Computed values

a learned potential (on structures that it relaxed and DFT didn't) gives ZrTa2ReOs2 in P4/mmm (ion: Cu, by: interstitial, directions: 1) a Cu interstitial migration energy Em (machine learning interatomic potential) of 0.23 eV. a learned potential (on structures that it relaxed and DFT didn't) predicts that hexagonal Ti₂WC₃ in P6₃/mmc, No. 194 (ion: Cu, by: interstitial, directions: 1) has a Cu interstitial migration energy Em (machine learning interatomic potential) of 1.79 eV. a learned potential (on structures that it relaxed and DFT didn't) predicts that hexagonal Hf₃GeC₂ in P6₃/mmc, No. 194 (ion: Cu, by: interstitial, directions: 1) has a Cu interstitial migration energy Em (machine learning interatomic potential) of 0.86 eV. the learned potential PET-OMat (on structures that it relaxed and DFT didn't) gives rhombohedral UMo₄Ir₁₅ in R3̄m, No. 166 (ion: Cu, by: interstitial) a Cu interstitial migration energy Em (machine learning interatomic potential) of 0.97 eV. the learned potential PET-OMat (on structures that it relaxed and DFT didn't) gives UHf2ZrN4 in R-3m (ion: Cu, by: interstitial) a Cu interstitial migration energy Em (machine learning interatomic potential) of 0.44 eV and an energy barrier for interstitial copper migration in three dimensions from a machine-learned interatomic potential of 1.04 eV.